{"compound": "3R-molybdenum diselenide", "method": "PBE+D3(BJ)", "average volume per atom [A^3/atom]": 19.7}
{"compound": "ZrGe2O6", "space_group": "C222, no. 21", "method": "rigid-ion Morse (force field)", "remark": "without LO-TO splitting", "highest optical phonon frequency at Γ [cm-1]": 1058}